orthorhombic BaSiN2 (010) deposited on cubic BaF2 (110)
functional: r²SCAN+rVV10
work of separation: 0.75 J/m^2
minimum interfacial distance: 2.67 angstrom
interface dipole Δ: -0.39 eV

cubic RuAl (110) deposited on tetragonal FeNi (100)
functional: r²SCAN+rVV10
work of separation: 4.62 J/m^2
minimum interfacial distance: 2.38 angstrom
contact potential difference Φ(RuAl) − Φ(FeNi): 0.32 eV